| Crystal | Symmetry | System | Theory | Remark | ¹⁴N isotropic hyperfine coupling constant [MHz] | ¹⁴N anisotropic hyperfine constant b (A∥ = a + 2b) [MHz] |
|---|---|---|---|---|---|---|
| wurtzite aluminum nitride | P63mc | W_Al center, charge +2, spin 1/2, about Cs symmetry, nucleus: N with 1 W at 1.96 Å and 3 Al at 1.96 Å, 1.96 Å from the atom with the most spin | r²SCAN on HSE06 geometries | in a test radical the isotropic part was over 25% off the all-electron value | 0.65 | 3.25 |
| β-silicon nitride | - | Tc_Si center, charge -2, spin 1/2, about C1 symmetry, nucleus: N with 2 Si at 1.64 to 1.65 Å and 1 Tc at 1.96 Å, 1.96 Å from the atom with the most spin | r²SCAN on HSE06 geometries | in a test radical the isotropic part was over 25% off the all-electron value | 6.53 | 2.95 |
| wurtzite gallium nitride | P63mc | Rh_Ga center, charge +1, spin 1/2, about C1 symmetry, nucleus: N with 3 Ga at 1.94 to 1.99 Å and 1 Rh at 1.98 Å, 1.98 Å from the atom with the most spin | r²SCAN on HSE06 geometries | in a test radical the isotropic part was over 25% off the all-electron value | 20.3 | 7.35 |